formula, case, theory, remark, result
"thermal ALD of Ru on Ru(10-11) from RuO4, then NH3", "doses: 10 Pa for 2 s then 100 Pa for 10 s, with 5 s purges", a mean-field microkinetic model on RPBE//rev-vdW-DF2 (worse than guessing on published processes), "this model missed its lab check; etching; that may be false, as this functional puts deposition too far uphill; etching may be this functional's error", net growth per cycle (GPC) of Ru at 300 °C -0.22 atoms/nm²; net growth per cycle (GPC) of Ru at 400 °C -47 atoms/nm²
thermal ALD of RuSi using [RuCl2(CO)3]2 followed by SiH2I2 on Ru/Si-terminated CsCl-type RuSi(110), "doses: 10 Pa for 2 s then 100 Pa for 10 s, with 5 s purges", a mean-field microkinetic model on RPBE//rev-vdW-DF2 (worse than guessing on published processes), "this model missed its lab check; growth from the precursor alone may be false; the model has no sink for the precursor's carbon, so any that stays limits growth; some by-products' volatility is assumed; self-limited growth, off the film's composition", net growth per cycle (GPC) of Ru at 100 °C 5.5 atoms/nm²; net growth per cycle (GPC) of Si at 100 °C 8.3 atoms/nm²